Computed values

With r2SCAN+DMFT at 600 K with a fixed double counting, we obtain for GdCo2B2 (space group I4/mmm, No. 139) (remark: with mostly assumed scattering) a paramagnet's electronic thermal conductivity at 600 K by DMFT of 35.5 W/(m K).
With r2SCAN+DMFT at 600 K, we obtain for BiIrO4 (space group P21/c, No. 14) (remark: with mostly assumed scattering) a paramagnet's electronic thermal conductivity at 600 K by DMFT of 8.3 W/(m K).
With r2SCAN+DMFT at 600 K with a fixed double counting, we obtain for TbFe2Al10 (space group Cmcm, No. 63) (remark: with mostly assumed scattering) a paramagnet's electronic thermal conductivity at 600 K by DMFT of 11.3 W/(m K).
With r2SCAN+DMFT at 600 K with a fixed double counting, we obtain for Fe3GaSi2 (space group P4/mmm) (double counting: fixed, bands: r2scan, kelvin: 600) (remark: with mostly assumed scattering) a paramagnet's electronic thermal conductivity at 600 K by DMFT of 37.9 W/(m K).
With r2SCAN+DMFT at 600 K with a fixed double counting, we obtain for Hf2ZrCo9 (space group R-3m, No. 166) (remark: with mostly assumed scattering) a paramagnet's electronic thermal conductivity at 600 K by DMFT of 18.7 W/(m K).
Calculations on Co8GaGe7 (space group R3, No. 146) (double counting: fixed, bands: r2scan, kelvin: 600) with r2SCAN+DMFT at 600 K with a fixed double counting (remark: with mostly assumed scattering) yield a paramagnet's electronic thermal conductivity at 600 K by DMFT of 7.2 W/(m K).
With r2SCAN+DMFT at 600 K, we obtain for NiIrO4 (space group Cmmm, No. 65) (remark: with mostly assumed scattering) a paramagnet's electronic thermal conductivity at 600 K by DMFT of 6.6 W/(m K).
Calculations on Fe3Co5 (space group Cmmm, No. 65) (u: 0.5, j: 0.1, double counting: fixed, bands: r2scan, kelvin: 600) with r2SCAN+DMFT at 600 K with U = 0.5 eV, J = 0.1 eV and a fixed double counting (remark: with mostly assumed scattering) yield a paramagnet's electronic thermal conductivity at 600 K by DMFT of 76.2 W/(m K).
Calculations on Ti5VFe4 (space group P4/mmm, No. 123) (u: 4.9, double counting: fixed, bands: r2scan, kelvin: 600) with r2SCAN+DMFT at 600 K with U = 4.9 eV and a fixed double counting (remark: with mostly assumed scattering) yield a paramagnet's electronic thermal conductivity at 600 K by DMFT of 25.1 W/(m K).
With r2SCAN+DMFT at 600 K, we obtain for RuSb2O6 (space group P42/mnm, No. 136) (remark: with mostly assumed scattering) a paramagnet's electronic thermal conductivity at 600 K by DMFT of 2.1 W/(m K) and a paramagnet's power factor at 600 K by DMFT of 15.2 μW/(cm K²).
Calculations on TiTa2O6 (space group P-1, No. 2) with r2SCAN+DMFT at 600 K (remark: with mostly assumed scattering) yield a paramagnet's electronic thermal conductivity at 600 K by DMFT of 1.4 W/(m K).
With r2SCAN+DMFT at 600 K with a fixed double counting, we obtain for CoOs3 (space group Pm-3m, No. 221) (remark: with mostly assumed scattering) a paramagnet's electronic thermal conductivity at 600 K by DMFT of 138.7 W/(m K).
With r2SCAN+DMFT at 600 K with a fixed double counting, we obtain for Sc3CoGa5 (space group Amm2) (remark: with mostly assumed scattering) a paramagnet's electronic thermal conductivity at 600 K by DMFT of 12.2 W/(m K).
Calculations on DyZr3Ir2 (space group Fd-3m) (double counting: fixed, bands: r2scan, kelvin: 600) with r2SCAN+DMFT at 600 K with a fixed double counting (remark: with mostly assumed scattering) yield a paramagnet's electronic thermal conductivity at 600 K by DMFT of 15.5 W/(m K).
Calculations on CuIrO4 (space group Cmmm, No. 65) with r2SCAN+DMFT at 600 K (remark: with mostly assumed scattering) yield a paramagnet's electronic thermal conductivity at 600 K by DMFT of 7.8 W/(m K).